DFT results

missing O atom with 2 F atoms added, near the boundary of amorphous ZrO2 on amorphous Al2O3, 0.1 Å into the amorphous Al2O3 from interface 1 / HISS (remark: one site in one model; a metastable level in HSE06; includes a wider rearrangement of the stack; its depth differs with its charge; the same calculation in HSE06 missed its lab check) / (+1/0) charge transition level above the VBM of amorphous ZrO2 1.17 eV